Q: What does PET-OMAD-S+D3(BJ) (machine-learned potential) give for RbCdInCl6 [P312]?
A: The E_form is -1.4 eV per atom.